Computed values

[ωB97M-V/SMD//B3LYP-D4] first intermediate in the aqueous cleavage of the Ge-Ge bond of Ge(GeH3)(OH)2-GeH3 (a cluster model of germanium) by H3PO4, 3 further explicit waters, etchant at 1 mol/L, associative path; at this point: adduct: WBI(Ge–Ge_leaving) = 0.86, IAO-derived charge of the germanium center = 0.98 e, IAO partial charge of the leaving germanium atom = 0.17 e
[r2SCAN+rVV10] an adatom of F on free-standing monolayer 1T-ZrS2 (remark: depends on the cell's size; not checked against measurements): formation energy of the neutral defect relative to gas-phase F₂ = -1.70 eV
[scalar-relativistic PBE0] isolated neutral H–Lu diatomic system, lowest state found, referenced to the free atoms (remark: not checked against measurements): potential energy of interaction with the atoms 0.7 Å apart = 40.93 eV, potential energy of interaction with the atoms 0.8 Å apart = 24.67 eV, potential energy of interaction with the atoms 0.9 Å apart = 15.01 eV, potential energy of interaction with the atoms 1 Å apart = 8.916 eV, potential energy of interaction with the atoms 1.1 Å apart = 4.881 eV, potential energy of interaction with the atoms 1.2 Å apart = 2.122 eV
[rev-vdW-DF2] free-standing ML h-BN containing the C_B–H adatom complex (remark: a lower bound, as the guest's own compounds aren't counted; not checked against measurements): zero-charge formation energy under boron-rich conditions, with carbon from graphite and hydrogen from H₂ gas = 3.09 eV, zero-charge formation energy under nitrogen-rich conditions, with carbon from graphite and hydrogen from H₂ gas = 0.54 eV
[r2SCAN] Ta2C in P-3m1, Si on Ta's site, rich limits set by the pure elements or spontaneous vacancies, ignoring other compounds (remark: not checked against measurements): dissolution energy of Si from bulk Si (Ta-rich) = 3.15 eV, dissolution energy of Si from bulk Si (C-rich) = 2.05 eV
[LAK] BaNi2P2 in I4/mmm, r2SCAN structure: product of bulk resistivity and electron mean free path for current along a, with constant mean free path = 8.18 ×10⁻¹⁶ Ω m², ρ₀λ product along c (constant mean free path approximation) = 27.0 ×10⁻¹⁶ Ω m², resistivity-mean free path product ρλ in the constant-λ approximation (from the orientationally averaged conductivity) = 10.7 ×10⁻¹⁶ Ω m²
[PBEsol] Zr₃Al in Pm3̄m, no. 221, Cl at an interstitial site (remark: not checked against measurements): formation energy above that of the most favorable Cl site, at the Zr-rich extreme where the formation energy of a native defect falls to zero = 0.83 eV, formation energy above that of the most favorable Cl site, at the Al-rich extreme where the formation energy of a native defect falls to zero = 0.56 eV, E_f − E_f,min for Cl sites at mid-range chemical potentials = 0.34 eV
[r2SCAN] amorphous 1:3:2 indium-gallium-zinc oxide, Zn atom (bonded to 4 O; to 5 O without the defect; 1.72 Å from the defect) at an O vacancy (charge +2; the missing O was bonded to 1 In, 1 Ga and 1 Zn; nearest metals Zn at 1.7 Å, Ga at 2.0 Å, In at 2.3 Å, Ga at 2.6 Å and Ga at 2.8 Å) (remark: not checked against measurements; a learned potential made the glass; without the cell's charged background, about 0.2 eV higher per unit of positive charge; with the core hole its sign may differ): Zn 1s binding energy shift in the initial-state approximation, relative to the Zn mean in the pristine film = 0.52 eV, defect-induced initial-state shift in the Zn 1s binding energy of the same atom = 0.68 eV
[r2SCAN] InGaZnO₄ (amorphous, quench rate = 270 K/ps), Zn atom (bonded to 3 O; to 4 O without the defect; 1.67 Å from the defect) at an O vacancy (charge 0; the missing O was bonded to 1 Ga and 2 Zn; nearest metals Ga at 1.5 Å, Zn at 1.7 Å, Zn at 1.9 Å, Ga at 2.7 Å and Ga at 2.7 Å) (remark: not checked against measurements; a learned potential made the glass; includes a lasting rearrangement of the glass; with the core hole its sign may differ): Zn 1s binding energy shift in the initial-state approximation, relative to the Zn mean in the pristine film = 0.34 eV, defect-induced initial-state shift in the Zn 1s binding energy of the same atom = 0.86 eV
[rev-vdW-DF2] Ta(NH₃)F₅* → Ta(NH₂)F₅* + H* on the N-terminated ε-TaN(101̄1) surface (remark: this method puts whole depositions too far uphill; a bond is so stretched that an adsorbate may be little more than its pieces): energy change of the surface reaction, each species adsorbed on its own = -0.52 eV
[ωB97M-V//r2SCAN+rVV10] OH- and NH-terminated β-Si₃N₄(0001) (6.0 OH/nm², 6.0 NH/nm²), reaction O-H* + RuCp2 → O-Ru(C5H5)* + CpH (RuCp2 = bis(cyclopentadienyl)ruthenium), slab cell with a surface area of 1.50 nm² (remark: not checked against measurements; the slab has a lower form): reaction energy to the adsorbed products, relative to the separated reactants = 0.71 eV, ΔEr for non-interacting reactants going to non-interacting products = 2.18 eV, desorption energy E_des of the gas-phase product = 1.48 eV
[PBEsol + non-self-consistent spin-orbit coupling on rescaled r2SCAN geometries] Ir (iridium) in Fm3̄m, no. 225, freestanding (111) thin film (t = 1.78 nm), thickness 8 ML, temperature 300 K, current direction [12̄1] (remark: not checked against measurements): G_ball/W = 36.3 G₀/nm, conductance per unit cross-section in the ballistic limit = 1.59 ×10¹⁵ S/m², ballistic conductance per unit area normalised by its bulk value = 0.828, σ/σ_bulk (same constant τ) = 0.667